tetragonal V2Se5 in I4/mmm, at 2 GPa by DFT-PBEsol => density of states within about 0.2 eV of the Fermi energy 0.722 states/eV per atom
orthorhombic TaAlB4 in Pmmm by revPBE => density of states within about 0.2 eV of the Fermi energy 0.203 states/eV per atom
monoclinic InBP2 in C2/m by DFT-PBEsol => density of states within about 0.2 eV of the Fermi energy 0.245 states/eV per atom
PtAgCu3 in R3m, +2.4% biaxial strain in the (11-20) plane by LDA (VWN) => density of states within about 0.2 eV of the Fermi energy 0.343 states/eV per atom
trigonal MoTaS2Se2 in P3m1 by PBE+D3(BJ) => density of states within about 0.2 eV of the Fermi energy 0.433 states/eV per atom
TaSi3C4 in Pm by rev-vdW-DF2 => density of states within about 0.2 eV of the Fermi energy 0.249 states/eV per atom
NbN in Fm-3m by TPSS => density of states within about 0.2 eV of the Fermi energy 0.473 states/eV per atom, ⟨v_F⟩ 8.393 10⁵ m/s
rhombohedral InGaNSb in R3m, -1.6% uniaxial strain along [0001] by DFT-r2SCAN => density of states within about 0.2 eV of the Fermi energy 0.170 states/eV per atom
hexagonal TiCu in P-6m2, at 2.5 GPa by DFT-PBEsol => density of states within about 0.2 eV of the Fermi energy 1.035 states/eV per atom, ⟨v_F⟩ 3.008 10⁵ m/s
cubic V4C3N in Pm-3m by DFT (LDA) => density of states within about 0.2 eV of the Fermi energy 0.583 states/eV per atom
tetragonal NaSb in P4/mmm by DFT-r2SCAN => density of states within about 0.2 eV of the Fermi energy 0.292 states/eV per atom, ⟨v_F⟩ 12.04 10⁵ m/s
hcp nickel in P63/mmc, +0.8% uniaxial strain along [1-100] by DFT (LDA) => density of states within about 0.2 eV of the Fermi energy 1.992 states/eV per atom, spin polarisation in the vicinity of the Fermi level -83.23 %, largest local magnetic moment (spin contribution) 0.677 μ_B, strain energy E_s 0.671 meV atom⁻¹, stress along the uniaxial loading direction (positive for tension) 2.345 GPa; vs measured: unstrained Ni (fcc, Fm-3m): ordered moment = 0.6 μB (for Ni, 0 K, neutron diffraction)
tetragonal NbRu, -1.2% uniaxial strain along [110] by DFT-PBE => density of states within about 0.2 eV of the Fermi energy 1.190 states/eV per atom, ⟨v_F⟩ 4.541 10⁵ m/s, stress along the uniaxial loading direction (positive for tension) -1.901 GPa
monoclinic CoAg2Cu in P2/m, +0.8% biaxial strain in the (010) plane by optB88-vdW => density of states within about 0.2 eV of the Fermi energy 0.887 states/eV per atom, ⟨v_F⟩ 3.001 10⁵ m/s, spin polarisation in the vicinity of the Fermi level -65.69 %, largest local magnetic moment (spin contribution) 1.507 μ_B
cubic KCrH3 in Pm-3m by LDA (VWN) (remark: doubtful) => density of states within about 0.2 eV of the Fermi energy 0.142 states/eV per atom, spin polarisation in the vicinity of the Fermi level 65.76 %
hexagonal NbMoN2 in P-6m2, -1% biaxial strain in the (0001) plane by DFT-PBEsol => density of states within about 0.2 eV of the Fermi energy 0.447 states/eV per atom, ⟨v_F⟩ 4.003 10⁵ m/s, strain energy E_s 4.636 meV atom⁻¹, average of the two in-plane principal stresses (tension taken as positive) -7.069 GPa